{"formula": "(Al, P) co-doped monoclinic Hf₀.₅Zr₀.₅O₂ (P21/c) with 6.25% Al and 6.25% P on the cation sites", "case": "stress-free, one quasi-random Hf14Zr14Al2P2O64 cell", "xc": "r2SCAN", "remark": "not checked against measurements; a more distorted form of the stress-free monoclinic phase is lower", "energy difference from the polar Pca2_1 phase, E − E(Pca2_1) [meV per formula unit]": -60.2}
{"formula": "non-polar orthorhombic (Pbcn) ZrO2 with S on 6.25% of the anion sites", "case": "stress-free, Zr32O60S4 cell", "xc": "r2SCAN+rVV10", "remark": "not checked against measurements", "energy difference from the polar Pca2_1 phase, E − E(Pca2_1) [meV per formula unit]": 50.7}
{"formula": "tetragonal Hf₀.₅Zr₀.₅O₂:Al,Mo (P42/nmc, 12.5% Al and 6.25% Mo relative to all cations)", "case": "stress-free, one quasi-random Hf13Zr13Al4Mo2O64 cell", "xc": "HSE06 on r2SCAN+rVV10 geometries", "remark": "the same calculation in r2SCAN+rVV10 missed its lab check; the tetragonal cell is distorted, and is tetragonal only on average", "energy difference from the polar Pca2_1 phase, E − E(Pca2_1) [meV per formula unit]": -48.8}
{"formula": "tetragonal ZrO₂:Y,W (P42/nmc, 12.5% Y and 6.25% W relative to all cations)", "case": "stress-free, one quasi-random Zr26Y4W2O64 cell", "xc": "r2SCAN", "remark": "the same calculation in r2SCAN+rVV10 missed its lab check; the tetragonal cell is distorted, and is tetragonal only on average", "energy difference from the polar Pca2_1 phase, E − E(Pca2_1) [meV per formula unit]": -23.6}
{"formula": "monoclinic (P21/c) HfO2 with Ag on 6.25% of the cation sites and compensating vacancies on 4.69% of the O sites", "case": "stress-free, one quasi-random Hf30Ag2O61 cell", "xc": "PBEsol", "remark": "not checked against measurements", "energy difference from the polar Pca2_1 phase, E − E(Pca2_1) [meV per formula unit]": -53.0}
{"formula": "Sc/Mo-codoped HfO₂ in the antipolar Pbca phase, 6.25 cation% Sc and 3.12 cation% Mo", "case": "stress-free, one quasi-random Hf29Sc2MoO64 cell", "xc": "HSE06 on r2SCAN+rVV10 geometries", "remark": "not checked against measurements", "energy difference from the polar Pca2_1 phase, E − E(Pca2_1) [meV per formula unit]": -8.7}
{"formula": "(Sr, Mo) co-doped monoclinic HfO₂ (P21/c) with 3.12% Sr and 3.12% Mo on the cation sites", "case": "stress-free, one quasi-random Hf30SrMoO64 cell", "xc": "LDA", "remark": "not checked against measurements", "energy difference from the polar Pca2_1 phase, E − E(Pca2_1) [meV per formula unit]": -40.2}
{"formula": "antipolar orthorhombic (Pbca) Hf0.5Zr0.5O2 with Se on 6.25% of the anion sites", "case": "stress-free, one quasi-random Hf16Zr16O60Se4 cell", "xc": "PBEsol", "remark": "not checked against measurements; the antipolar phase is strongly distorted", "energy difference from the polar Pca2_1 phase, E − E(Pca2_1) [meV per formula unit]": -21.2}
{"formula": "antipolar orthorhombic (Pbca) ZrO2 with Al on 6.25% of the cation sites and W on 3.12% of the cation sites", "case": "stress-free, one quasi-random Zr29Al2WO64 cell", "xc": "r2SCAN", "remark": "not checked against measurements", "energy difference from the polar Pca2_1 phase, E − E(Pca2_1) [meV per formula unit]": 15.4}
{"formula": "P21/c Hf₀.₅Zr₀.₅O₂ with 18.8% of the cations replaced by Tb, charge-balanced by O vacancies at 4.69% site concentration", "case": "stress-free, one quasi-random Hf13Zr13Tb6O61 cell", "xc": "r2SCAN+rVV10", "remark": "not checked against measurements; the polar phase is strongly distorted; a more distorted form of the stress-free polar phase is lower", "energy difference from the polar Pca2_1 phase, E − E(Pca2_1) [meV per formula unit]": -5.4}
{"formula": "tetragonal (P42/nmc) HfO2 with Sr on 6.25% of the cation sites and Nb on 12.5% of the cation sites", "case": "stress-free, one quasi-random Hf26Nb4Sr2O64 cell", "xc": "LDA", "remark": "the same calculation in r2SCAN+rVV10 missed its lab check; the tetragonal cell is distorted, and is tetragonal only on average", "energy difference from the polar Pca2_1 phase, E − E(Pca2_1) [meV per formula unit]": 31.6}
{"formula": "Ba/W-codoped ZrO₂ in the antipolar Pbca phase, 6.25 cation% Ba and 6.25 cation% W", "case": "stress-free, one quasi-random Zr28Ba2W2O64 cell", "xc": "PBEsol", "remark": "not checked against measurements", "energy difference from the polar Pca2_1 phase, E − E(Pca2_1) [meV per formula unit]": -8.5}